{"compound": "bare monoclinic HfO2(001)", "system": "surface Hf atom (bonded to 6 O, and to F of the adsorbate; 1.1 Å below the adsorbate-free surface's top heavy atom) beside reacted BF3 (split into BF2 (on Hf and O) and F (on Hf)), coverage 0.95 per nm²", "method": "PBEsol ΔSCF on r2SCAN+rVV10 geometries", "remark": "its lab check passed, but had no case like this; the surface is metastable, as it has a lower form; other products may be lower; less sure for a transition metal in a compound", "Hf 4f7/2 binding energy shift relative to the substrate peak [eV]": 0.04}